Calculated properties

With DFT (r2SCAN), we obtain for orthorhombic Pt6Ag2Zn in Fmmm a lattice constant a of 3.906 Å, a lattice constant b of 11.77 Å, a lattice constant c of 12.08 Å, a density of 17.36 g/cm³, a mean distance to the nearest neighbour of 2.754 Å and a shortest distance from Ag to its first shell of neighbours of 2.758 Å.

With DFT (r2SCAN), we obtain for rhombohedral Co3Pd2 in R-3m (opposite spins on successive (11-20) layers) a density of states within about 0.4 eV of the Fermi level of 0.940 states/eV per atom, a largest spin moment on one atom of 2.102 μB and an energy relative to the ferromagnetic start of 251.6 meV per Co atom.

With DFT (r2SCAN), we obtain for tetragonal LaMnTiSn2 in I-4m2 (remark: doubtful) a bulk modulus of 71 GPa.

With DFT-PBEsol, we obtain for tetragonal Zr4MoIr3 in I4/mmm a computed band gap of 0.00 eV.

With PET-OMat-S (machine-learned potential), we obtain for CoNi4Ru3 in Cmm2 a lowest optical phonon at the zone centre (negative if imaginary) of 108.4 cm⁻¹.

With hybrid DFT (HSE06), we obtain for rhombohedral Pb4GeTe5 in R-3m a computed band gap of 1.02 eV.

With DFT (LDA), we obtain for In2NbSbO8 in P2 a mean electron effective mass of 0.38 m_e.

With DFT (r2SCAN), we obtain for triclinic Ag3AuCd2O8 in P-1 (ε_biax = -2.4% in the (010) plane) a longest distance from Ag to its first shell of neighbours of 2.014 Å and a strain normal to the (010) plane of 2.552 %.

With hybrid DFT (HSE06), we obtain for monoclinic FrAgSnCl2F4 in C2 (ε_biax = -0.8% in the (001) plane) a computed smallest direct gap of 4.365 eV.

With DFT-PBEsol, we obtain for rhombohedral Ba2MgN6Si6O6 in R-3 a mean electron effective mass of 0.53 m_e.

Calculations on cubic UNi4Zn in F-43m (ε_biax = +2.4% in the (001) plane) with LDA+SOC yield a volume of 12.8 Å³/atom.

Calculations on hexagonal Fe6AlGe2 in P-62m with PBEsol+SOC yield a net magnetic moment of 1.32 μB/atom.

With MACE-MPA-0 (machine-learned potential), we obtain for cubic Ca6HfS8 in Fm-3m (-1.5% [111] uniaxial strain) an energy relative to the unstrained cell of 1.234 meV/atom and a uniaxial stress, positive in tension of -1.069 GPa.

With r2SCAN+D4, we obtain for hexagonal GaAl2Sb3 in P63mc a computed smallest direct gap of 0.800 eV.

With PET-OMat-S (machine-learned potential), we obtain for tetragonal Mo4Re in I4/m a shear modulus (Hill average) of 116.2 GPa, a Young's modulus (Hill average) of 303.6 GPa, an elastic constant C11 of 422.1 GPa, an elastic constant C12 of 189.7 GPa, an elastic constant C13 of 175.4 GPa and an elastic constant C33 of 436.0 GPa.

With DFT (LDA), we obtain for rhombohedral YGaO3 in R3c a hole mass (harmonic mean over directions) of 2.090 m_e.